Calculated properties

* rutile TiO2, iridium on the titanium site, charge 0, spin 1/2, about C2h symmetry, nucleus: Ir with 6 O at 1.96 to 2.02 Å, part of the defect and with the most spin: HSE06 (remark: transition-metal guests' couplings missed their lab check; the orbital term is left out, and may be large; the isotropic part lacks core polarization; in a test radical the isotropic part was over 25% off the all-electron value) axial ¹⁹³Ir hyperfine coupling b (A∥ = a + 2b) -21.4 MHz